Calculated properties

compound  case  method  remark  result
perovskite BaTiO₃:Ca (3 Ca_Ba per 8 f.u.)  one quasi-random cell, stress-free, space group Pmm2, pseudocubic axes a ≤ b ≤ c, single domain at 0 K and fixed strain  LDA  the same calculation in r2SCAN+rVV10 missed its lab check; the perovskite cell's tilts and polarity may come from its cation order; the cell is polar, so this may be a frozen ferroelectric's response  εr along a between E = −1 and +1 MV/cm 135; electric-field-induced polarisation in the a direction at 1 MV/cm 11.85 μC/cm2; energy stored per unit volume at 1 MV/cm in the a direction 5.43 J/cm³
coherent periodic TiO₂/ZrO₂ multilayer in the anatase structure with (001)-oriented layers  2 and 2 cation planes in turn, stress-free, space group P21/m, the ideal anatase cell's axes a ≤ b, single domain at 0 K and fixed strain  r2SCAN+rVV10 with PBEsol's Born charges and ε∞  this method missed its lab check  finite-field dielectric constant along the stacking direction between ±1 MV/cm 18.2; field-induced out-of-plane polarization at 1 MV/cm 1.53 μC/cm2; volumetric energy density on charging to 1 MV cm⁻¹ perpendicular to the layer planes 0.76 J/cm³
perovskite CaTiO₃ with 2 La substituting for Ca and 1 Ca vacancy per 8 formula units  lowest arrangement found, stress-free, space group Pmm2, pseudocubic axes a ≤ b ≤ c, single domain at 0 K and fixed strain  r2SCAN+rVV10 with PBEsol's Born charges and ε∞  this method missed its lab check; the perovskite cell's tilts and polarity may come from its cation order; the cell is polar, so this may be a frozen ferroelectric's response; r2SCAN+rVV10 overestimates undoped CaTiO3's permittivity  εr along a between E = −1 and +1 MV/cm 128; electric-field-induced polarisation in the a direction at 1 MV/cm 11.22 μC/cm2; energy stored per unit volume at 1 MV/cm in the a direction 5.06 J/cm³
layered Ruddlesden-Popper perovskite Ca₃Zr₂O₇  (001) film at +2% biaxial strain, space group Cmc21, the ideal Ruddlesden-Popper cell's axes a ≤ b, single domain at 0 K and fixed strain  PBEsol  not checked against measurements; the cell is polar, so this may be a frozen ferroelectric's response  large-signal out-of-plane permittivity over ±1 MV/cm 21.3; out-of-plane ΔP at 1 MV/cm 1.80 μC/cm2; energy-storage density W at 1 MV/cm normal to the film 0.90 J/cm³
SrTiO₃/BaZrO₃ superlattice (perovskite structure, (110) orientation)  3 and 1 cation planes in turn, stress-free, space group Pmc21, pseudocubic axes a ≤ b, single domain at 0 K and fixed strain  LDA  the same calculation in r2SCAN+rVV10 missed its lab check; the cell is polar, so this may be a frozen ferroelectric's response; its symmetry isn't settled; omits the quantum motion that keeps real SrTiO3 non-polar  finite-field dielectric constant along the stacking direction between ±1 MV/cm 82.5; field-induced out-of-plane polarization at 1 MV/cm 7.22 μC/cm2; volumetric energy density on charging to 1 MV cm⁻¹ perpendicular to the layer planes 3.57 J/cm³
rutile-structured TiO₂ with 2 scandium substituted for titanium and 1 missing oxygen atom per 8 formula units  lowest arrangement found, (101) film clamped to the lattice of MoO2, space group P1, the ideal rutile cell's axes, single domain at 0 K and fixed strain  LDA  the same calculation in r2SCAN+rVV10 missed its lab check; undoped rutile TiO2 comes out much too soft  large-signal out-of-plane permittivity over ±1 MV/cm 36.3; out-of-plane ΔP at 1 MV/cm (stiffer polarity) 3.12 μC/cm2; stored energy density U (E = 1 MV/cm, out of plane, stiffer polarity) 1.55 J/cm³
perovskite CaTiO3 with 1 Mg for Ti and 2 La for Ca in 8 formula units  lowest arrangement found, stress-free, space group P1, pseudocubic axes a ≤ b ≤ c, single domain at 0 K and fixed strain  PBEsol  the same calculation in r2SCAN+rVV10 missed its lab check; the perovskite cell's tilts and polarity may come from its cation order; functionals disagree on how polar it is; the cell is polar, so this may be a frozen ferroelectric's response; r2SCAN+rVV10 overestimates undoped CaTiO3's permittivity  εr along a between E = −1 and +1 MV/cm 134; induced polarization along the a axis at 1 MV/cm for the stiffer field polarity 11.15 μC/cm2; dielectric energy density under 1 MV/cm applied in the less polarizable sense along a 4.78 J/cm³; induced polarization P_ind (1 MV/cm, E ∥ a, softer sense) 12.46 μC/cm2; energy-storage density W at E = 1 MV/cm (E ∥ a, softer sense) 5.09 J/cm³
rutile-structured TiO₂ with 1 magnesium substituted for titanium and 1 missing oxygen atom per 8 formula units  lowest arrangement found, (110) film clamped to the lattice of MoO2, space group P1, the ideal rutile cell's axes a ≤ b, single domain at 0 K and fixed strain  PBEsol  the same calculation in r2SCAN+rVV10 missed its lab check; for one orientation of the dopants; the cell is polar, so this may be a frozen ferroelectric's response; undoped rutile TiO2 comes out much too soft  large-signal out-of-plane permittivity over ±1 MV/cm 39.6; out-of-plane ΔP at 1 MV/cm (stiffer polarity) 3.40 μC/cm2; stored energy density U (E = 1 MV/cm, out of plane, stiffer polarity) 1.70 J/cm³
rutile cell of 8 TiO₂ formula units in which hafnium replaces 1 of the titanium atoms  (110) film at +2% biaxial strain, space group C2/m, the ideal rutile cell's axes a ≤ b, single domain at 0 K and fixed strain  r2SCAN+rVV10 with PBEsol's Born charges and ε∞  this method missed its lab check; functionals disagree on whether it's polar; for one orientation of the dopants; its symmetry isn't settled; undoped rutile TiO2 comes out much too soft  large-signal out-of-plane permittivity over ±1 MV/cm 98.3; out-of-plane ΔP at 1 MV/cm 8.61 μC/cm2; energy-storage density W at 1 MV/cm normal to the film 4.10 J/cm³
a (111) superlattice of perovskite SrTiO3 and SrZrO3  3 and 1 cation planes in turn, stress-free, space group P-1, pseudocubic axes a ≤ b ≤ c, single domain at 0 K and fixed strain  r2SCAN+rVV10 with PBEsol's Born charges and ε∞  this method missed its lab check; omits the quantum motion that keeps real SrTiO3 non-polar  finite-field dielectric constant along the stacking direction between ±1 MV/cm 128; field-induced out-of-plane polarization at 1 MV/cm 11.24 μC/cm2; volumetric energy density on charging to 1 MV cm⁻¹ perpendicular to the layer planes 5.37 J/cm³
TiO₂ (rutile)  (001) film strained 50% of the way to the lattice of WO2, space group I-4, the ideal rutile cell's axes a ≤ b, single domain at 0 K and fixed strain  PBEsol  the same calculation in r2SCAN+rVV10 missed its lab check; undoped rutile TiO2 comes out much too soft  large-signal out-of-plane permittivity over ±1 MV/cm 209; out-of-plane ΔP at 1 MV/cm 18.39 μC/cm2; energy-storage density W at 1 MV/cm normal to the film 9.54 J/cm³
rutile TiO2 with 1 Ba for Ti and 2 Ta for Ti in 8 formula units  lowest arrangement found, stress-free, space group Cm, the ideal rutile cell's axes a ≤ b, single domain at 0 K and fixed strain  LDA  the same calculation in r2SCAN+rVV10 missed its lab check; the rutile cell is probably only metastable; the rutile cell is partly reconstructed; undoped rutile TiO2 comes out much too soft  large-signal permittivity along c over ±1 MV/cm 28.5; dielectric polarization induced by a c-axis bias of 1 MV/cm of the stiffer polarity 2.40 μC/cm2; Wst at 1 MV/cm (along c, stiffer sense) 1.18 J/cm³; ΔPc at 1 MV/cm (E ∥ c, softer sense) 2.47 μC/cm2; stored energy density at 1 MV/cm along c (softer field polarity) 1.24 J/cm³
anatase TiO2 with 2 Al for Ti and 2 Ta for Ti in 8 formula units  lowest arrangement found, stress-free, space group C222, the ideal anatase cell's axes a ≤ b, single domain at 0 K and fixed strain  PBEsol  the same calculation in r2SCAN+rVV10 missed its lab check  dielectric constant along b between fields of ±1 MV/cm 33.1; induced polarization ΔP along b at E = 1 MV/cm 2.84 μC/cm2; charged energy density for a b-axis field of 1 MV/cm 1.41 J/cm³
Sc-doped rutile TiO₂ (3 Sc on Ti sites and 1 on interstitial sites per 12 f.u.)  lowest arrangement found, stress-free, space group P1, the ideal rutile cell's axes a ≤ b, single domain at 0 K and fixed strain  r2SCAN+rVV10 with PBEsol's Born charges and ε∞  this method missed its lab check; the rutile cell can't hold a distortion that may lower it; undoped rutile TiO2 comes out much too soft  large-signal permittivity along c over ±1 MV/cm 75.8; dielectric polarization induced by a c-axis bias of 1 MV/cm of the stiffer polarity 6.28 μC/cm2; Wst at 1 MV/cm (along c, stiffer sense) 3.09 J/cm³; ΔPc at 1 MV/cm (E ∥ c, softer sense) 6.96 μC/cm2; stored energy density at 1 MV/cm along c (softer field polarity) 3.54 J/cm³
anatase cell of 16 TiO₂ units with 1 Be and 2 Ta occupying Ti positions  lowest arrangement found, stress-free, space group P1, the ideal anatase cell's axes a ≤ b, single domain at 0 K and fixed strain  LDA  the same calculation in r2SCAN+rVV10 missed its lab check; the cell is polar, so this may be a frozen ferroelectric's response  εr along a between E = −1 and +1 MV/cm 53.2; induced polarization along the a axis at 1 MV/cm for the stiffer field polarity 4.62 μC/cm2; dielectric energy density under 1 MV/cm applied in the less polarizable sense along a 2.30 J/cm³; induced polarization P_ind (1 MV/cm, E ∥ a, softer sense) 4.63 μC/cm2; energy-storage density W at E = 1 MV/cm (E ∥ a, softer sense) 2.30 J/cm³
rutile cell of 8 TiO₂ formula units in which tellurium replaces 1 of the titanium atoms  stress-free, space group Cm, the ideal rutile cell's axes a ≤ b, single domain at 0 K and fixed strain  PBEsol  the same calculation in r2SCAN+rVV10 missed its lab check; functionals disagree on whether it's polar; the cell is polar, so this may be a frozen ferroelectric's response; the gap is narrow, which makes responses unsure; undoped rutile TiO2 comes out much too soft  large-signal permittivity along c over ±1 MV/cm 375; dielectric polarization induced by a c-axis bias of 1 MV/cm of the stiffer polarity 30.52 μC/cm2; Wst at 1 MV/cm (along c, stiffer sense) 13.41 J/cm³; ΔPc at 1 MV/cm (E ∥ c, softer sense) 35.63 μC/cm2; stored energy density at 1 MV/cm along c (softer field polarity) 13.48 J/cm³
perovskite CaTiO₃:Zr (5 Zr_Ti per 8 f.u.)  one quasi-random cell, stress-free, space group P1, pseudocubic axes a ≤ b ≤ c, single domain at 0 K and fixed strain  PBEsol  not checked against measurements; the cell is polar, so this may be a frozen ferroelectric's response; r2SCAN+rVV10 overestimates undoped CaTiO3's permittivity  dielectric constant along b between fields of ±1 MV/cm 56.1; field-induced polarization at 1 MV/cm along the b axis, for the stiffer field polarity 4.82 μC/cm2; Wst (1 MV/cm, E ∥ b, stiffer sense) 2.39 J/cm³; field-induced polarization at 1 MV/cm along b in the softer sense 4.94 μC/cm2; stored energy density U under an electric field of 1 MV/cm in the more polarizable sense along b 2.46 J/cm³
TiO₂:Zn,Ta (rutile, 1 Zn_Ti + 2 Ta_Ti in 8 f.u.)  lowest arrangement found, stress-free, space group Immm, the ideal rutile cell's axes a ≤ b, single domain at 0 K and fixed strain  LDA  the same calculation in r2SCAN+rVV10 missed its lab check; functionals disagree on whether it's polar; undoped rutile TiO2 comes out much too soft  large-signal permittivity along c over ±1 MV/cm 114; induced dipole moment per unit volume along c in a 1 MV/cm field 10.05 μC/cm2; energy storage density at 1 MV/cm along c 4.84 J/cm³
a (001) superlattice of rock-salt SrO and BaO  2 and 2 cation planes in turn, stress-free, space group P4/nmm, pseudocubic axes a ≤ b, single domain at 0 K and fixed strain  r2SCAN+rVV10 with PBEsol's Born charges and ε∞  not checked against measurements  finite-field dielectric constant along the stacking direction between ±1 MV/cm 27.6; field-induced out-of-plane polarization at 1 MV/cm 2.35 μC/cm2; volumetric energy density on charging to 1 MV cm⁻¹ perpendicular to the layer planes 1.17 J/cm³
(Al, F) co-doped rutile TiO₂ with 1 Al replacing Ti and 1 F replacing O in 8 formula units  lowest arrangement found, (110) film at 0% biaxial strain, space group Cm, the ideal rutile cell's axes a ≤ b, single domain at 0 K and fixed strain  PBEsol  the same calculation in r2SCAN+rVV10 missed its lab check; the field probably drives it into or near another form; the cell is polar, so this may be a frozen ferroelectric's response; undoped rutile TiO2 comes out much too soft  large-signal out-of-plane permittivity over ±1 MV/cm 148; out-of-plane ΔP at 1 MV/cm (stiffer polarity) 6.47 μC/cm2; stored energy density U (E = 1 MV/cm, out of plane, stiffer polarity) 3.06 J/cm³
perovskite-type CaTiO₃  (001) film clamped to the lattice of SrRuO3, space group Pmn21, pseudocubic axes a ≤ b, single domain at 0 K and fixed strain  r2SCAN+rVV10 with PBEsol's Born charges and ε∞  this method missed its lab check; the cell is polar, so this may be a frozen ferroelectric's response; r2SCAN+rVV10 overestimates undoped CaTiO3's permittivity  large-signal out-of-plane permittivity over ±1 MV/cm 62.2; out-of-plane ΔP at 1 MV/cm 5.42 μC/cm2; energy-storage density W at 1 MV/cm normal to the film 2.67 J/cm³
rutile TiO2 with 1 Al for Ti and 1 Ta for Ti in 8 formula units  lowest arrangement found, (001) film at 0% biaxial strain, space group Cm, the ideal rutile cell's axes a ≤ b, single domain at 0 K and fixed strain  r2SCAN+rVV10 with PBEsol's Born charges and ε∞  this method missed its lab check; the cell is polar, so this may be a frozen ferroelectric's response; undoped rutile TiO2 comes out much too soft  large-signal out-of-plane permittivity over ±1 MV/cm 91.6; out-of-plane ΔP at 1 MV/cm (stiffer polarity) 7.97 μC/cm2; stored energy density U (E = 1 MV/cm, out of plane, stiffer polarity) 3.97 J/cm³
rutile TiO2  (001) film strained 25% of the way to the lattice of RhO2, space group P42/mnm, the ideal rutile cell's axes a ≤ b, single domain at 0 K and fixed strain  PBEsol  the same calculation in r2SCAN+rVV10 missed its lab check; undoped rutile TiO2 comes out much too soft  large-signal out-of-plane permittivity over ±1 MV/cm 370; out-of-plane ΔP at 1 MV/cm 32.65 μC/cm2; energy-storage density W at 1 MV/cm normal to the film 11.58 J/cm³
rutile TiO₂/HfO₂ (001) superlattice  7 and 1 cation planes in turn, stress-free, space group Pmna, the ideal rutile cell's axes a ≤ b, single domain at 0 K and fixed strain  PBEsol  the same calculation in r2SCAN+rVV10 missed its lab check; undoped rutile TiO2 comes out much too soft  finite-field dielectric constant along the stacking direction between ±1 MV/cm 249; field-induced out-of-plane polarization at 1 MV/cm 21.97 μC/cm2; volumetric energy density on charging to 1 MV cm⁻¹ perpendicular to the layer planes 9.63 J/cm³
perovskite CaTiO₃ with 1 Ga and 1 Nb both substituting for Ti per 8 formula units  lowest arrangement found, stress-free, space group P1, pseudocubic axes a ≤ b ≤ c, single domain at 0 K and fixed strain  LDA  the same calculation in r2SCAN+rVV10 missed its lab check; functionals disagree on how polar it is; the cell is polar, so this may be a frozen ferroelectric's response; r2SCAN+rVV10 overestimates undoped CaTiO3's permittivity  dielectric constant along b between fields of ±1 MV/cm 120; field-induced polarization at 1 MV/cm along the b axis, for the stiffer field polarity 10.34 μC/cm2; Wst (1 MV/cm, E ∥ b, stiffer sense) 4.38 J/cm³; field-induced polarization at 1 MV/cm along b in the softer sense 10.81 μC/cm2; stored energy density U under an electric field of 1 MV/cm in the more polarizable sense along b 4.43 J/cm³
layered Ruddlesden-Popper perovskite Sr₂TiO₄  (001) film clamped to the lattice of SrVO3, space group I4/mmm, the ideal Ruddlesden-Popper cell's axes a ≤ b, single domain at 0 K and fixed strain  r2SCAN+rVV10 with PBEsol's Born charges and ε∞  this method missed its lab check  large-signal out-of-plane permittivity over ±1 MV/cm 20.8; out-of-plane ΔP at 1 MV/cm 1.76 μC/cm2; energy-storage density W at 1 MV/cm normal to the film 0.88 J/cm³
TiO₂ (rutile)  (111) film strained 25% of the way to the lattice of SnO2, space group C2, the ideal rutile cell's axes a ≤ b, single domain at 0 K and fixed strain  r2SCAN+rVV10 with PBEsol's Born charges and ε∞  this method missed its lab check; its symmetry isn't settled; undoped rutile TiO2 comes out much too soft  large-signal out-of-plane permittivity over ±1 MV/cm 288; out-of-plane ΔP at 1 MV/cm 25.42 μC/cm2; energy-storage density W at 1 MV/cm normal to the film 11.32 J/cm³
TiO₂:Al,H (rutile, 1 Al_Ti + 1 H_i in 8 f.u.)  lowest arrangement found, (110) film at 0% biaxial strain, space group P1, the ideal rutile cell's axes a ≤ b, single domain at 0 K and fixed strain  LDA  the same calculation in r2SCAN+rVV10 missed its lab check; the cell is polar, so this may be a frozen ferroelectric's response; undoped rutile TiO2 comes out much too soft  large-signal out-of-plane permittivity over ±1 MV/cm 117; out-of-plane ΔP at 1 MV/cm (stiffer polarity) 8.70 μC/cm2; stored energy density U (E = 1 MV/cm, out of plane, stiffer polarity) 3.79 J/cm³
anatase (TiO₂)_8 containing 1 substitutional Si at Ti positions  (101) film at 0% biaxial strain, space group P-42m, the ideal anatase cell's axes, single domain at 0 K and fixed strain  r2SCAN+rVV10 with PBEsol's Born charges and ε∞  this method missed its lab check  large-signal out-of-plane permittivity over ±1 MV/cm 40.3; out-of-plane ΔP at 1 MV/cm (stiffer polarity) 3.46 μC/cm2; stored energy density U (E = 1 MV/cm, out of plane, stiffer polarity) 1.72 J/cm³
rutile-structured TiO₂ with 2 aluminum substituted for titanium and 1 missing oxygen atom per 8 formula units  lowest arrangement found, (110) film at +2% biaxial strain, space group Cm, the ideal rutile cell's axes a ≤ b, single domain at 0 K and fixed strain  r2SCAN+rVV10 with PBEsol's Born charges and ε∞  this method missed its lab check; the cell is polar, so this may be a frozen ferroelectric's response; undoped rutile TiO2 comes out much too soft  large-signal out-of-plane permittivity over ±1 MV/cm 44.7; out-of-plane ΔP at 1 MV/cm (stiffer polarity) 3.19 μC/cm2; stored energy density U (E = 1 MV/cm, out of plane, stiffer polarity) 1.54 J/cm³
TiO₂:La,H (rutile, 2 La_Ti + 2 H_i in 8 f.u.)  lowest arrangement found, stress-free, space group P1, the ideal rutile cell's axes a ≤ b, single domain at 0 K and fixed strain  PBEsol  the same calculation in r2SCAN+rVV10 missed its lab check; the rutile cell is probably only metastable; the rutile cell is partly reconstructed; functionals disagree on whether it's polar; the cell is polar, so this may be a frozen ferroelectric's response; undoped rutile TiO2 comes out much too soft  large-signal permittivity along c over ±1 MV/cm 36.2; dielectric polarization induced by a c-axis bias of 1 MV/cm of the stiffer polarity 2.99 μC/cm2; Wst at 1 MV/cm (along c, stiffer sense) 1.47 J/cm³; ΔPc at 1 MV/cm (E ∥ c, softer sense) 3.24 μC/cm2; stored energy density at 1 MV/cm along c (softer field polarity) 1.63 J/cm³
perovskite SrTiO3 with 1 Ba for Sr in 4 formula units  (111) film clamped to the lattice of SrRuO3, space group Pm, pseudocubic axes a ≤ b ≤ c, single domain at 0 K and fixed strain  LDA  the same calculation in r2SCAN+rVV10 missed its lab check; functionals disagree on how polar it is; for one orientation of the dopants; seems to include a switch that may be irreversible; the cell is polar, so this may be a frozen ferroelectric's response; its symmetry isn't settled; omits the quantum motion that keeps real SrTiO3 non-polar  large-signal out-of-plane permittivity over ±1 MV/cm 293; out-of-plane ΔP at 1 MV/cm (stiffer polarity) 15.90 μC/cm2; stored energy density U (E = 1 MV/cm, out of plane, stiffer polarity) 5.68 J/cm³